Calculated properties

At the DFT-r2SCAN level, AlFeSm3S7 (P6_3, no. 173) shows a net moment without 4f moments of 0.00 μB per formula unit. At the DFT-r2SCAN level, Mn3Mo3C (Fd-3m, no. 227) shows a volume of 12.9 Å³/atom.